Calculations on Mg₂Sc₂Ti (#139) with PET-OMAD-S (machine-learned potential) (remark: doubtful: it relaxed to a cell whose proportions differ from the given one's by over 8%) yield a formation energy of 0.00 eV per atom. Calculations on Co3AgSn3 (Cm) with BEEF-vdW (remark: doubtful: it includes the strain energy of another functional's geometry) yield a formation energy of 0.18 eV per atom. Calculations on TaMo₃SSe₇ (#6) with PBEsol (remark: doubtful: it includes the strain energy of another functional's geometry) yield a formation energy of -0.77 eV per atom. Calculations on GaAl₃P₃Sb (#160) with LDA yield a formation energy of -0.40 eV per atom. With MS2, we obtain for Fe₂Cu₃Ge (#194) a formation energy of 0.12 eV per atom. With TPSS, we obtain for ZrNbPt₂Pd₄ (#123) (remark: doubtful: it includes the strain energy of another functional's geometry) a formation energy of -0.64 eV per atom. Calculations on HfSn₄Se₁₀ (#164) with vdW-DF-C09 (remark: doubtful: it includes the strain energy of another functional's geometry) yield a formation energy of -0.59 eV per atom. With r²SCAN, we obtain for MnFe₆Ge₆ (#191) a formation energy of -0.06 eV per atom. Calculations on CdPbHg6Se8 (Pm) with r²SCAN yield a formation energy of -0.31 eV per atom. With PBEsol, we obtain for Co₂Cu₄Al₉ (#164) a formation energy of -0.34 eV per atom. Calculations on Ba3Cu4Sb4 (C2/m) with r²SCAN yield a formation energy of -0.69 eV per atom. With MACE-MPA-0 (machine-learned potential), we obtain for V₃Mn₄Si (#47) a formation energy of -0.39 eV per atom. Calculations on Zr₂Ag₂Mg₃Sn (#69) with PBEsol yield a formation energy of -0.18 eV per atom. With PBEsol, we obtain for CrMn₂Pt (#225) (remark: doubtful) a formation energy of -0.03 eV per atom. Calculations on Ca₂Au₂AsSb (#156) with HSE06 (remark: doubtful: it includes the strain energy of another functional's geometry) yield a formation energy of -0.89 eV per atom. Calculations on Zn₂SeS (#115) with MACE-MPA-0 (machine-learned potential) yield a formation energy of -0.76 eV per atom.